Simulation summary

When an O atom (in C2CoNO3; bonded to C; one of 2 alike) of the adsorbed product of the step Co(CO)3(NO) → Co(CO)2(NO)* + CO on hydroxyl-covered monoclinic HfO₂(1̄11) with OH densities of 2.3 nm⁻² (terminal) and 2.3 nm⁻² (bridging) (0.76 nm⁻² coverage) is calculated with r²SCAN ΔSCF on r²SCAN+rVV10 geometries (remark: its lab check passed, but had no case like this; the product may have lower forms; less sure, as electrons probably drifted into a level that the hole pulls down), the binding energy Eb of the oxygen 1s level with respect to the vacuum level of the surface without adsorbates (calibrated to one measured line) is 538.25 eV, the oxygen 1s core-electron binding energy shift (ΔCEBE) from the same level in the substrate is 3.05 eV and the screening component of the substrate-referenced oxygen 1s binding-energy shift is 0.83 eV.